[r²SCAN+rVV10] C12H12CoO6 (space group P21/c): E_VBM − E_VBM(opposite spin) = 0.69 eV, CBM offset between the two spin channels = 0.06 eV
[r²SCAN+rVV10] Cu2Mo(NH3)4(CN)8 (space group Fdd2): E_VBM − E_VBM(opposite spin) = 0.05 eV, CBM offset between the two spin channels = 1.47 eV
[r²SCAN+rVV10] Cs2KPtO2 (space group Pnnm): E_VBM − E_VBM(opposite spin) = 0.28 eV, CBM offset between the two spin channels = 1.20 eV
[r²SCAN+U] Cs2WF6 (space group No. 164): E_VBM − E_VBM(opposite spin) = 3.81 eV, CBM offset between the two spin channels = 0.89 eV